Calculated properties

cubic Ni2As(111) surface (Fm-3m), film 15.6 angstroms in thickness by r²SCAN+rVV10 → surface formation energy 1.21 J/m^2
trigonal Ni2AgIn(10-10) surface (P-3m1), film 14.6 angstroms in thickness by SG4 (remark: doubtful: it includes the strain energy of another functional's geometry) → surface formation energy 1.39 J/m^2
cubic ZrPtZnIn(110) surface (F-43m), film 9.3 angstroms in thickness by r²SCAN+SOC (remark: doubtful: it includes the strain energy of another functional's geometry) → surface formation energy 1.05 J/m^2
hexagonal BaLaAu4(11-20) surface (P6/mmm), film 9.5 angstroms in thickness by HISS (remark: doubtful: it includes the strain energy of another functional's geometry) → surface formation energy 0.82 J/m^2
Ba6NiCu (P-31c), (10-10) surface, 13.2 Å film by r2SCAN → surface formation energy 0.36 J/m^2
tetragonal KRuO4(100) surface (I41/a), film 8.5 angstroms in thickness by MACE-MPA-0 (machine-learned potential) → surface formation energy 0.19 J/m^2
rhombohedral InGa3AsSb3(11-20) surface (R3m), film 4.3 angstroms in thickness by HSE06 (remark: doubtful: it includes the strain energy of another functional's geometry) → surface formation energy 0.36 J/m^2
cubic NaLi2Sb(110) surface (Fm-3m), film 16.7 angstroms in thickness by r²SCAN+rVV10 (remark: doubtful: it includes the strain energy of another functional's geometry) → surface formation energy 0.64 J/m^2
monoclinic LaVOSe2(010) surface (C2/m), film 3.9 angstroms in thickness by PBEsol → surface formation energy 0.51 J/m^2
hexagonal FeCo5(10-10) surface (P-62m), film 11.1 angstroms in thickness by MACE-MPA-0 (machine-learned potential) → surface formation energy 2.57 J/m^2
tetragonal MgIn8(001) surface (I4/mmm), film 4.9 angstroms in thickness by HSE06 → surface formation energy 0.46 J/m^2
hexagonal ScCuIn(10-10) surface (P-62m), film 12.7 angstroms in thickness by LDA (remark: doubtful: it includes the strain energy of another functional's geometry) → surface formation energy 1.86 J/m^2
orthorhombic Ti2NbVO8(010) surface (Imm2), film 9.8 angstroms in thickness by r2SCAN → surface formation energy 0.76 J/m^2
Ca2ScCu9 (C2/m), (100) surface, 4.1 Å film by PBEsol → surface formation energy 1.19 J/m^2
TlAlPo2 (I4/mcm), (100) surface, 8.6 Å film by SCAN+rVV10 (remark: doubtful: it includes the strain energy of another functional's geometry) → surface formation energy 0.28 J/m^2
tetragonal SrMg4(100) surface (I4/m), film 10.8 angstroms in thickness by HISS (remark: doubtful: it includes the strain energy of another functional's geometry) → surface formation energy 0.50 J/m^2
orthorhombic HfSn2GeO8(100) surface (Cmmm), film 9.9 angstroms in thickness by HSE06 → surface formation energy 1.16 J/m^2
MoPd3 (R-3m), (11-20) surface, 6.9 Å film by MEAM (force field) → surface formation energy 1.97 J/m^2
orthorhombic Ca2MgO3(001) surface (Immm), film 14.6 angstroms in thickness by LDA (remark: doubtful: it includes the strain energy of another functional's geometry) → surface formation energy 1.66 J/m^2
monoclinic In2ZrF6(010) surface (C2/m), film 11.6 angstroms in thickness by PBEsol → surface formation energy 0.13 J/m^2
rhombohedral ordered Mg0.2Cd0.8Te(11-20) surface (R3m), film 9.2 angstroms in thickness by HSE06 → surface formation energy 0.25 J/m^2
monoclinic LaTiO3(001) surface (C2/m), film 17.5 angstroms in thickness by AM05 (remark: doubtful: it includes the strain energy of another functional's geometry) → surface formation energy 1.63 J/m^2
trigonal Rh2In2Sn(10-10) surface (P-3m1), film 11.5 angstroms in thickness by PBEsol → surface formation energy 1.49 J/m^2
cubic TiTaNbIr(110) surface (F-43m), film 13.4 angstroms in thickness by LDA (remark: doubtful: it includes the strain energy of another functional's geometry) → surface formation energy 2.96 J/m^2